Calculated properties

the gas-phase oxidative addition Ru(Me-amd)2(CO) + H2 → RuH2(Me-amd)2(CO) (Me-amd: N,N'-dimethylacetamidinate) was studied in ωB97M-V//ωB97X-D3(BJ) (remark: this method missed its lab check on transition metals' reaction enthalpies; a species has a lower, rearranged form), where its 298 K reaction enthalpy equals 13.0 kJ mol⁻¹, its ΔG<sub>rxn</sub> (100 °C, 1 bar) equals 58.8 kJ mol⁻¹, its ΔG<sub>rxn</sub> (200 °C, 1 bar) equals 71.2 kJ mol⁻¹, its ΔG<sub>rxn</sub> (300 °C, 1 bar) equals 83.7 kJ mol⁻¹ and its ΔG<sub>rxn</sub> (400 °C, 1 bar) equals 96.1 kJ mol⁻¹. Within r2SCAN+rVV10, w-GaN with 6.25% Hf and 2.08% compensating vacancies on the cation sublattice (0 GPa, Ga<sub>44</sub>Hf<sub>3</sub>N<sub>48</sub> quasirandom supercell, single configuration) is found to have a mean Born effective charge of gallium at right angles to the c axis of 2.66 e, a mean transverse (Born) effective charge Z*<sub>T</sub> of Ga for displacement and polarization along c of 2.78 e, a mean Born effective charge of hafnium at right angles to the c axis of 3.50 e, a mean transverse (Born) effective charge Z*<sub>T</sub> of Hf for displacement and polarization along c of 4.09 e, a mean Born effective charge of nitrogen at right angles to the c axis of -2.66 e and a mean transverse (Born) effective charge Z*<sub>T</sub> of N for displacement and polarization along c of -2.81 e. the cleavage of the Si–Ge bond by aqueous HF<sub>2</sub>⁻ in the Si(SiH<sub>3</sub>)<sub>2</sub>(OH)-GeH<sub>3</sub> cluster model of SiGe (1 M etchant, 3 more waters treated explicitly, associative channel) was studied in ωB97M-V/C-PCM//B3LYP-D4 (remark: this method missed its lab check; in ωB97M-V/SMD it lies below a neighboring minimum, so is no barrier from that side), where its G(TS3, H transfer) − G(isolated reactants) at 25 °C equals 33.4 kJ mol⁻¹. An O atom (neighbours Zn at 2.05 Å (which has 4 O), In at 2.11 Å (4 O), Zn at 2.14 Å (5 O), Zn at 2.14 Å (5 O); 2.36 Å from the defect) at an O vacancy holding one H (charge -1; as H on metal; the missing O was bonded to 3 In and 1 Zn; nearest metals In at 1.7 Å, In at 2.3 Å, In at 2.5 Å, In at 2.5 Å and Zn at 3.5 Å) in a-In-Zn-O (cation ratio In:Zn = 1:1) was studied in LAK ΔSCF on r2SCAN geometries (remark: not checked against measurements; a learned potential made the glass; it may ionize in a larger cell; metals trap two of the electrons, and in HSE06 such forms are almost never as stable as charge +1; without the cell's charged background, about 0.2 eV higher per unit of positive charge), where its E<sub>B</sub>(O 1s) − ⟨E<sub>B</sub>(O 1s, defect-free film)⟩ equals -1.50 eV. the reaction Ru(C6H6)(chd)(g) + 1/2 Si2H6(g) → RuSi(s) + 2 C6H6(g) + 5/2 H2(g) (chd: 1,3-cyclohexadiene) was studied in rev-vdW-DF2 (remark: this method missed its lab check, putting depositions too far uphill), where its reaction energy (electronic) equals -2.49 eV, its ΔG<sub>rxn</sub> (200 °C, each gas at 1 bar) equals -4.51 eV, its ΔG<sub>rxn</sub> (300 °C, each gas at 1 bar) equals -4.88 eV and its ΔG<sub>rxn</sub> (400 °C, each gas at 1 bar) equals -5.24 eV. Within ωB97M-V//ωB97X-D3(BJ), the gas-phase dissociative ionization e⁻ + PCl2(NHtBu) → PCl2 + NHtBu⁺ (rearranged) + 2 e⁻ (remark: not checked against measurements) is found to have a thermochemical threshold at 0 K of 8.26 eV. Within scalar-relativistic LDA, the Ca + Fe system (two neutral atoms in free space) (lowest-lying state found, central collision (b = 0), energy in the centre-of-mass frame) (remark: not checked against measurements) is found to have a distance of closest approach at 1 eV of 1.535 Å, a distance of closest approach at 3 eV of 1.449 Å, a distance of closest approach at 10 eV of 1.295 Å, a distance of closest approach at 30 eV of 1.114 Å, a distance of closest approach at 100 eV of 0.884 Å and a distance of closest approach at 300 eV of 0.689 Å. A P interstitial defect in lead zirconium titanium oxide Pb<sub>2</sub>ZrTiO<sub>6</sub> (space group R3m) (μ<sub>i</sub> = μ<sub>i</sub>(pure element) for every species) was studied in HSE06 hybrid DFT (remark: a lower state may be missing; not checked against measurements), where its defect formation energy at the valence band maximum (q = +3) equals -5.10 eV. The reaction CH4(g) + H* → CH3* + H2(g) (exchange with a surface group; the two bonds swap partners) at a surface Si atom on hydrogen-covered 4H-SiC(0001) (0.98 nm² supercell) was studied in ωB97M-V//r2SCAN+rVV10 with a CCSD(T) cluster correction (remark: not checked against measurements), where its energy barrier measured from the adsorbed state equals 3.71 eV, its apparent activation energy (TS relative to the separated reactants) equals 3.60 eV, its reverse activation energy from the adsorbed products equals 3.50 eV and its effective energy barrier including the desorption step (largest climb from any state to any later state) equals 3.71 eV. Within RPBE//rev-vdW-DF2, CH<sub>3</sub>CH<sub>2</sub>CH<sub>2</sub>C* on Mo(110) (remark: the same calculation in rev-vdW-DF2 missed its lab check) is found to have a ΔE<sub>f</sub> [CH<sub>4</sub>(g)/H<sub>2</sub>(g) reference] of 3.06 eV. An In atom (bonded to 5 O; 2.51 Å from the defect) at interstitial H (charge -1; as a hydroxyl; nearest metals In at 2.5 Å, In at 2.7 Å, Zn at 2.8 Å, Zn at 2.8 Å and In at 2.9 Å) in amorphous oxide with a metal composition of In:Ga:Zn = 2:1:1 was studied in r2SCAN meta-GGA (remark: such values missed their lab check, which had only other elements; a learned potential made the glass; the structure isn't a minimum in HSE06; metals trap two of the electrons, and in HSE06 such forms are almost never as stable as charge +1; includes a lasting rearrangement of the glass), where its ¹¹⁵In nuclear quadrupole coupling constant (C_Q) equals -203 MHz and its asymmetry parameter η of the electric field gradient tensor equals 0.48. Within PBE0-D3(BJ) on r2SCAN+rVV10 geometries, one He atom in B/P co-doped amorphous silica (3 B and 2 P per 14 Si, Si<sub>28</sub>B<sub>6</sub>P<sub>4</sub>O<sub>75</sub> supercell) (deepest energy well in a single cell, centered 2.98 Å from the closest atom of the undisturbed matrix, with a closest contact of 2.98 Å between He and O) (remark: not checked against measurements; the glass is a bond-switching model) is found to have an incorporation energy E<sub>inc</sub> (free-gas reference, negative means bound) of -0.05 eV. Within ωB97M-V without VV10//ωB97X-D3(BJ), gaseous SiH3(SH) (name: (sulfanyl)silane) (remark: not checked against measurements) is found to have a static isotropic electronic polarizability α<sub>iso</sub> of 7.55 Å³. substitutional Cl at the Ni site 4.0 Å below the Ni/Si-terminated NiSi(111) surface (cell edges b₀ < a₀ < c₀, Cl sits off the site in the optimized structure) was studied in r2SCAN+rVV10 on rescaled rev-vdW-DF2 geometries (remark: the same calculation in rev-vdW-DF2 missed its lab check on pure metals; metastable, as a structure with a displaced host atom lies over 1 eV lower), where its formation energy of substitutional Cl on the Ni site, with μ_Cl from gas-phase HCl − ½ H<sub>2</sub> and μ_Ni from ferromagnetic bulk Ni equals 5.28 eV. Within r2SCAN meta-GGA, the nonpolar orthorhombic Pbcn polymorph of HfO<sub>2</sub> at an Al cation fraction of 12.5% and a compensating O-vacancy site fraction of 3.12% (0 GPa, Hf<sub>28</sub>Al<sub>4</sub>O<sub>62</sub> quasirandom supercell, single configuration) (remark: not checked against measurements; a more distorted form of the stress-free polar phase is lower) is found to have a ΔE relative to the polar Pca2_1 phase of -15.2 meV per formula unit. Within r2SCAN-D4//PBE0-D3(BJ), the gas-phase reaction [B(SH)3]2 → 2 B(SH)3 (remark: not checked against measurements; the dimer is a loose pair) is found to have a 298 K dissociation enthalpy of 11.2 kJ mol⁻¹.